Calculated properties

According to r2SCAN meta-GGA, a Ga atom (bonded to 5 O at 1.87 to 1.96 Å) in amorphous InGaO_x (In/Ga = 2/1) (non-defective cell, melt-quench realization 1) (remark: such values missed their lab check; a learned potential made the glass) has a C_Q(⁷¹Ga) of 12.2 MHz and a quadrupolar asymmetry of 0.38.